Computed values

NiNb2Si2 [C2/m] was studied in r2SCAN, where its bulk modulus equals 214 GPa.
Hf3ON [R3c] was studied in r2SCAN, intrinsic part, bands filled at 300 K, where its spin Hall conductivity (r2SCAN) equals -414 ħ/e S/cm and its σ_SH (r2SCAN, spin ∥ spin current) equals 211 ħ/e S/cm.